crystal & space group & system & functional & remark & result \\
\hline
slab model of the orthorhombic Pca21 Hf0.5Zr0.5O2 (001) surface (free-standing, 4 cation layers) & - & polar axis c, Hf and Zr in alternate planes, with 2 × (O replaced by 2 F) on each face per 26 Å² cell, faces named by its polarization as cut & r²SCAN+rVV10 & not checked against measurements; the film left that phase as it relaxed, and what it became depends on the search & slab excess energy over the bulk crystal and isolated HF and H2O at 0 K, divided by the combined area of both faces -1.436 J m-2; energy measured from bulk monoclinic (P21/c) and reservoirs of free HF and H2O at 0 K -553.2 meV per cation; vacuum level difference between the polar faces (positive minus negative) 0.00 eV \\
tantalum adatom on aluminum (111) & - & unreacted with the surface & RPBE & the same calculation in r2SCAN+rVV10 missed its lab check & adatom binding energy E_b, free-atom reference (positive = bound) 4.02 eV \\
amorphous indium gallium oxide with an atomic In:Ga ratio of 2:1 & - & O atom (bonded to 2 In and 2 Ga at 1.89 to 2.47 Å), defect-free, quenched sample 1 & r²SCAN with semicore states & such values missed their lab check; a learned potential made the glass; the sign means little, as η is near 1 & nuclear quadrupole coupling constant C_Q of ¹⁷O -2.33 MHz \\
isolated neutral Be–As atom pair & - & lowest electronic state found, relative to the separate atoms & scalar-relativistic r²SCAN & not checked against measurements & interaction energy ΔE_int at 0.35 Å 773.4 eV; interaction energy ΔE_int at 0.4 Å 565.6 eV; interaction energy ΔE_int at 0.45 Å 417.8 eV; interaction energy ΔE_int at 0.5 Å 309.4 eV; interaction energy ΔE_int at 0.6 Å 174.0 eV; interaction energy ΔE_int at 0.7 Å 103.2 eV \\
O at the coincidence interface of Cu(111) with Ti-terminated TiN(111) & - & one solute atom per 0.66 nm², matched at 4:3 surface cells, rotated by 30°, TiN strained by -2.4% and -2.4% & r2SCAN & not checked against measurements; an idealized interface, with no sites tried inside the TiN & segregation energy from interstitial solution in bulk copper to the energetically most favourable site (negative if bound) -3.06 eV \\
amorphous InGaZnO4 (cooled at 270 K/ps) & - & O atom (neighbours Ga at 1.85 Å (which has 3 O), Zn at 1.94 Å (4 O), In at 2.19 Å (6 O), Zn at 2.34 Å (4 O); 2.92 Å from the defect) at an O vacancy (charge +1; the missing O was bonded to 2 Ga and 1 Zn; nearest metals Ga at 1.8 Å, Ga at 2.0 Å, Zn at 2.5 Å, Zn at 3.1 Å and In at 3.3 Å) & HSE06 on r²SCAN geometries & a learned potential made the glass; this form is never the stable one in HSE06 & s contribution to the local spin moment in the PAW sphere 0.003 electrons; p component of the local spin magnetization in the PAW sphere 0.035 electrons \\
surface reaction H2O_ads → OH_ads + H_ads on Rh(111) with 7.9 × 10¹⁴ cm⁻² of preadsorbed O & - & 1.01 nm² cell & harmonic transition-state theory on r²SCAN+rVV10//rev-vdW-DF2 & the same calculation in rev-vdW-DF2 missed its lab check on clean surfaces' barriers; the layer rearranges into a higher form than its reference, and a lower one may exist; the barrier may be too high, as the path starts above the reactants' lowest state; the search may have missed a lower arrangement of the layer; the slab's lower magnetic state isn't used & log₁₀ of the forward rate constant k_f (s⁻¹) at 200 °C -8.3; log₁₀ of the forward rate constant k_f (s⁻¹) at 300 °C -4.6; log₁₀ of the forward rate constant k_f (s⁻¹) at 400 °C -2.0; log10 of the reverse reaction rate per site in s⁻¹ at unit coverages and 300 °C 2.8 \\
amorphous TiO2 with 4.1 OH/nm² & - & reaction O-[C6H11]* + MoCl5 → O-MoCl4* + [C6H11]Cl at a full inhibitor layer of 3-hexyne (bound by hexyne + H* → C6H11*; 2.7 per nm²), 1.46 nm² cell & rev-vdW-DF2//r²SCAN+rVV10 & not checked against measurements; one patch of a glass that a learned potential made; the separated products may be too high & reaction energy between isolated reactants and isolated products -0.66 eV \\
AlSb & - & O interstitial (O_{i}), with the pure elements as reservoirs & HSE06 & a lower state may be missing; not checked against measurements & defect formation enthalpy with the Fermi energy at midgap -2.15 eV; thermodynamically stable charge state at E_F = E_VBM + E_g/2 -2 e; formation energy at the VBM for charge state 0 -1.70 eV; formation energy at the VBM for charge state -2 -0.39 eV \\
zinc-blende SiGe & F-43m & interstitial F next to interstitial O, an ordered alloy, charge -1, atom: O with 1 Si at 1.63 Å and 1 Ge at 1.82 Å, part of the defect & PBEsol ΔSCF on r²SCAN geometries & such values missed their lab check; one k-point can split like atoms by about 0.3 eV & ΔE_B(O 1s) relative to O_i (q = 0) -0.39 eV \\
C36 NbZn2 & - & r2SCAN structure & r²SCAN + SOC & - & resistivity–mean free path product for transport along a, constant-λ approximation 31.8 ×10⁻¹⁶ Ω m²; product of bulk resistivity and electron mean free path for current along c, with constant mean free path 30.2 ×10⁻¹⁶ Ω m²; ρλ (constant λ, from direction-averaged σ) 31.2 ×10⁻¹⁶ Ω m² \\
Si(100)-(2×1)-H phase with all dimers doubly occupied as H–Si–Si–H & - & band of the scissor of CH2 bonded to two C (mixed with the antisymmetric deformation of CH3 bonded to O; one mode per cell) at the reacting site after the step Si-H* + Si(nPr)(OMe)3 → Si-Si(nPr)(OMe)2* + MeOH, 1.2 nm² cell & rev-vdW-DF2 & not checked against measurements; the product may have lower forms & per-cell infrared absorption intensity for light polarized normal to the surface 0.4 km/mol \\
O-site F dopant in amorphous InGaZnO (In/Ga/Zn = 1/1/2) & - & at an O site originally bonded to Ga at 1.86 Å, Ga at 1.88 Å, Zn at 1.99 Å, Fermi level at the conduction band minimum, against ½F2 and ½O2 & HSE06 (relaxed in HSE06) & a learned potential made the glass; not checked against measurements; one site in one model & formation energy in charge state +1 -0.71 eV \\
bare Ru(0001) & - & ordered monolayer of the phosphonic acid C10H6F17O3P (R-PO(OH)2 → RPO3* + H2, R = 1H,1H,2H,2H-perfluorodecyl), 2.65 molecules per nm², 1 per cell & rev-vdW-DF2 & - & number of gauche dihedrals in the tail chains 0 per cell; average number of bonds to the surface 3 per molecule; mean d(O_mol–Ru_surf) 2.06 Å \\
O-deficient orthorhombic Pca2_1 ZrO2 with uncompensated vacancies on 6.25% of the O sites & - & stress-free, Zr32O60 cell, single domain, axis 1 the long one and 3 along the polarization as counted from fluorite & PBEsol & not checked against measurements & elastic modulus C11 350 GPa; elastic modulus C22 340 GPa; elastic modulus C33 278 GPa; elastic modulus C23 108 GPa; elastic modulus C13 107 GPa; elastic modulus C12 149 GPa \\
wurtzite AlN with B on 12.5% of the cation sites & - & stress-free, one quasi-random Al42B6N48 cell, uniform polarization reversal through the layered hexagonal structure & r²SCAN+rVV10 & this method missed its lab check; real films switch at far lower fields & forward-switching intrinsic E_c, from the steepest gradient of the energy–polarization path 33.2 MV/cm; homogeneous-switching coercive field from the path's steepest slope, backward 33.3 MV/cm \\